Calculated properties

| crystal | space group | system | theory | remark | a_iso(¹⁴N) [MHz] | b(¹⁴N) in A∥ = a + 2b [MHz] | ¹⁴N nuclear quadrupole coupling constant [MHz] | electric field gradient asymmetry parameter | Voronoi spin population of the atom [electrons] | s-orbital spin population in the atom's PAW sphere [electrons] |
|---|---|---|---|---|---|---|---|---|---|---|
| β-Si3N4 | P63/m | Ge on Si's site next to interstitial H, charge 0, spin 1/2, about Cs symmetry, nucleus: N with 2 Si at 1.72 Å and 1 Ge at 1.85 Å, 1.85 Å from the atom with the most spin | HSE | this charge is never the stable one | 11.1 | 7.94 | -1.96 | 0.35 | 0.138 | 0.006 |